Q: What does transition-state theory with Eckart tunneling on PW6B95-D3(BJ)//ωB97X-D3(BJ) give for the gas-phase silylation AlF3 + SiH4 → Al(SiH3)F2 + HF (remark: not checked against measurements)?
A: The common logarithm of the high-pressure limiting rate coefficient in cm³ molecule⁻¹ s⁻¹ at 100 °C is -34.0, the common logarithm of the high-pressure limiting rate coefficient in cm³ molecule⁻¹ s⁻¹ at 200 °C is -29.4, the common logarithm of the high-pressure limiting rate coefficient in cm³ molecule⁻¹ s⁻¹ at 300 °C is -26.3 and the common logarithm of the high-pressure limiting rate coefficient in cm³ molecule⁻¹ s⁻¹ at 400 °C is -24.1.

Task: estimate the a collision-limit estimate on ωB97M(2)//PBE0-D3(BJ) result for the gas-phase reaction BiH2(SMe) → BiH2 + SMe (remark: not checked against measurements).
Answer: log10(k∞,max/s⁻¹) at 200 °C -5.2, log10(k∞,max/s⁻¹) at 300 °C -1.3 and log10(k∞,max/s⁻¹) at 400 °C 1.5